DFT results

compound	space group	system	method	remark	substitutional energy [eV]
IrRhCuSi	F-43m	Mn substituting for Cu, 1 in 8	SevenNet-0 (machine-learned potential)	-	-0.23
ScNbO₄	Pnc2	niobium-site germanium, 1 out of 8	GGA-PBEsol	-	6.02
D03 Fe₃Ga	Fm-3m	iron-site copper (next to 8 Fe), 1 out of 24	PET-OMat-S (machine-learned potential)	-	0.50
α-GaTe	-	tellurium-site indium (site 3 of 3), 1 out of 18	rVV10	-	1.93
Ba₃NiN₂O	P4/mmm	oxygen-site arsenic, 1 out of 4	HSE06	doubtful: it includes the strain energy of another functional's geometry	4.91
Ag₃NO₃Se	R3c	selenium-site bromine, 1 out of 4	HSE06	doubtful: it includes the strain energy of another functional's geometry	6.43
2H-MoS2	P63/mmc	Li substituting for Mo, 1 in 8	optB88-vdW	doubtful: it includes the strain energy of another functional's geometry	4.13
Hf₄CN	I4₁md	nitrogen-site oxygen, 1 out of 6	MACE-MPA-0 (machine-learned potential)	-	-1.75
Sc₂SbTe	R-3m	scandium-site molybdenum, 1 out of 14	LDA	doubtful: it includes the strain energy of another functional's geometry	4.14
Co₂HfSi₂	I4/mmm	hafnium-site zirconium, 1 out of 5	GGA-PBEsol	-	-0.29
Ba₄In₂O	P2₁/m	oxygen-site carbon, 1 out of 4	HSE06	-	7.60
Ti2MoBi	P4/mmm	Ta substituting for Ti, 1 in 16	SG4	doubtful: it includes the strain energy of another functional's geometry	0.78
NbB₂	P-3m1	niobium-site lead, 1 out of 18	OFR2	doubtful: it includes the strain energy of another functional's geometry	8.00
GdAlO3 perovskite	Pnma	Sn substituting for Al, 1 in 8	SevenNet-l3i5 (machine-learned potential)	-	6.05
L12 TaRh₃	-	rhodium-site tungsten, 1 out of 24	BLYP	doubtful: it includes the strain energy of another functional's geometry	1.03
Hf3ZrTiN5	R3m	B substituting for N (site 2 of 5), 1 in 20	r²SCAN	-	2.08